Calculated properties

uncovered (110) face of tungsten, surface W atom (bonded to 10 W, and to C of the adsorbate; level with the adsorbate-free surface's top heavy atom) beside the adsorbed product of the step SiMe3* → SiMe2* + Me* (earlier: SiMe3(NMe2) dissociates at its bond to NMe2), coverage 0.88 per nm² by r²SCAN ΔSCF on r²SCAN+rVV10 geometries (remark: its lab check passed, but had no case like this; the product may have lower forms) => W 4f7/2 binding energy (referenced to the Fermi level, calibrated to one measured line) 31.19 eV, tungsten 4f7/2 core-electron binding energy shift (ΔCEBE) from the same level in the substrate -0.20 eV, initial-state contribution to the W 4f7/2 core-level shift relative to the substrate peak -0.10 eV, screening component of the substrate-referenced tungsten 4f7/2 binding-energy shift -0.10 eV